Formula	Symmetry	System	Method	Remark	Result	expt.
MoNbS3Se	Pm	-	GFN1-xTB (tight binding)	-	volume 16.8 Å³ per atom	-
MoS2Se2W	P-6m2	+1% uniaxial deformation along [1-100]	PET-OMat-S+D3(BJ) (machine-learned potential)	-	energy relative to the unstrained cell 1.081 meV/atom; uniaxial stress, positive in tension 1.850 GPa	-
CoCu2MnO4	I-4m2	biaxial ε_∥ = -1%, (001) plane	MACE-MPA-0 (machine-learned potential)	doubtful: it relaxed to a cell whose proportions differ from the given one's by over 8%	energy relative to the unstrained cell 1.698 meV/atom; mean in-plane stress, positive in tension -2.581 GPa	-
CoHfSi	F-43m	-	PET-OMat-S (machine-learned potential)	without LO-TO splitting	top optical phonon 256 cm⁻¹	-
B2FeNi	Amm2	-2.4% uniaxial deformation along [010]	LDA	-	lattice constant a 3.035 Å; lattice constant b 2.739 Å; lattice constant c 7.224 Å; density 7.530 g/cm³; mean distance to the nearest neighbour 1.948 Å; shortest distance from B to its first shell of neighbours 1.846 Å	-
ordered In0.8Al0.2P	R3m	-	PBEsol	-	mean electron mass 0.08 electron masses	-
MoN2Ti	P-3m1	-	PBE	-	lattice constant a 2.865 Å; lattice constant c 5.571 Å; density 7.205 g/cm³; mean distance to the nearest neighbour 2.148 Å; shortest distance from N to its first shell of neighbours 2.133 Å; longest distance from N to its first shell of neighbours 2.193 Å	-
BaO6PbSn2	I4mm	-	PBEsol	without LO-TO splitting	top optical phonon 751 cm⁻¹	-
Cu2GaO4Sc	P-3m1	-	PBE	-	bulk modulus 138 GPa	-
Ta3Nb5N8	P3m1	-3% biaxial strain in the (0001) plane	PET-OMat-S (machine-learned potential)	-	volume 10.5 Å³ per atom	-
ice VIII (water)	-	-	MACE-MPA-0+D3(BJ) (machine-learned potential)	-	energy of formation -1.20 eV per atom	H2O (ice, P63/mmc): formation enthalpy = -292.72 kJ/mol (298 K)
ordered GeS0.5Se0.5	P4/mmm	-	LDA	without LO-TO splitting	top optical phonon 137 cm⁻¹	-